Computed values

rhombohedral Cu2TeCl6 [No. 148], ultrathin sheet, 1-layer slab by r2SCAN+D3(BJ) -> cleaving energy 0.25 J/m^2
orthorhombic CuGa3Al2O8 (copper gallium aluminum oxide) [No. 44], sulfur-on-oxygen substitution (S_O) (next to 2 Al and 2 Ga), 1/16 substitution by HISS -> calculated widest DOS gap near the Fermi level E_F 2.211 eV, calculated E_LUMO − E_HOMO 2.211 eV
monoclinic HfTi3Pd4In2Sb2 [No. 5] by HSE12 -> direction-averaged hole mass m_h (harmonic mean) 0.698 mₑ
monoclinic Ru4Ge3Si3 [No. 5], neutral silicon vacancy (V_Si) (8-fold site), supercell of 40 atoms by DFT (PBEsol) -> calculated widest DOS gap near the Fermi level E_F 0.218 eV